Simulation summary

the learned potential PET-OMATPES, at its own relaxed structure and not DFT's gives LiScCo4 (F-43m) an equilibrium volume predicted by a machine-learned interatomic potential of 13.06 Å³/atom, a ML-potential energy of formation for structures optimised with the same potential of -0.101 eV/atom and a ΔE_MLIP vs. competing phases (all phases MLIP-relaxed) of 40 meV/atom.